First-principles data

formula; case; functional; remark; thermodynamic transition level ε(+4/+3) referenced to the valence band maximum of monoclinic HfO2 [eV]; thermodynamic transition level ε(+3/+2) referenced to the valence band maximum of monoclinic HfO2 [eV]
O vacancy with added N near the interface of monoclinic HfO2(001) on amorphous SiO2; 2.5 Å from interface 1 in m-HfO2; r2SCAN; "one site in one model; includes a wider rearrangement of the stack; the same calculation in HSE06 missed its lab check"; 0.15; 0.27